DFT results

PBEsol ΔSCF on r2SCAN geometries run on monoclinic HfO2 (P21/c), As on Hf's site, charge +1, atom: O with 3 Hf at 2.04 to 2.09 Å, 2.9 Å from the defect (remark: such values missed their lab check) finished: O 1s BE shift referenced to the same crystallographic site in the pristine host = -0.52 eV, O 1s core-level binding energy shift relative to the average over O sites in the perfect crystal = -0.28 eV
GGA-PBEsol run on AlN(10-10) with all Al on-top sites singly occupied by NH2 and all N on-top sites by H, band of the N-C stretch of CH3 bonded to N (mixed with the N-C stretch of CH2 bonded to C and N; skeletal bend at Hf bonded to five N; the highest in wavenumber of 3 such; one mode per cell) at the reacting site after the step N-H* + Hf(NEtMe)4 → N-Hf(NEtMe)3* + HNEtMe, lateral cell size 0.9 nm² (remark: the product may have lower forms) finished: harmonic vibrational frequency = 1141 cm^-1
r²SCAN run on cubic molybdenum (Im-3m, No. 229), Mo divacancy (remark: this method missed its lab check on diffusion in compounds, but not in pure metals) finished: diffusion barrier = 1.29 eV, activation energy of diffusion, formation plus migration = 7.36 eV
PBE0-D3(BJ) run on gas-phase reaction SbH2F → SbH + HF finished: absolute value of the TS imaginary frequency = 1346 cm^-1, R_TS(Sb-H) for bond breaking = 1.853 Å, R_TS(Sb-F) for bond breaking = 2.205 Å, TS F-H bond distance (bond being made) = 1.212 Å
r²SCAN run on O-site vacancy in 1:5 Ga:Zn amorphous oxide (cation atomic ratio), O-Ga1Zn3 sites, averaged (remark: a learned potential made the glass; not checked against measurements) finished: energy relative to the mean O site, charge state +2 = 0.12 eV
r2SCAN+rVV10 on rescaled rev-vdW-DF2 geometries run on As_Rh substitutional defect 3.3 Å beneath the Si-terminated MnP-type RhSi(011) surface, b < a < c setting (remark: the same calculation in rev-vdW-DF2 missed its lab check on pure metals; a whole plane shifted sideways, so it may depend on the slab's size) finished: reaction energy of As-for-Rh substitution by AsH3 gas, with 3/2 H2(g) and solid Rh as by-products = 2.70 eV
HSE06 on r2SCAN geometries run on In-Ga-Zn oxide (amorphous, 2:1:2 metal atomic ratio), O atom (bonded to 3 In and 1 Zn at 2.03 to 2.27 Å), undefected host, quenched structure no. 4 (remark: such values missed their lab check; a learned potential made the glass) finished: ¹⁷O NMR quadrupolar coupling parameter C_Q = -3.31 MHz
HSE run on a Si dangling bond (backed by two Si and one O) near the interface of HfO2 on Si(001), 0.4 Å into the Si from interface 1, the upper (001) face of Si against HfO2, total charge 0, reaction: Si• + H2 → Si-H + H (remark: one path at one site in one model; the released atom ends up bonded, not free; an end point may not be fully relaxed; more than one step, with one saddle converged; this method missed its lab check) finished: transition-state energy relative to the isolated neutral dangling bond and gas-phase H2 = 1.00 eV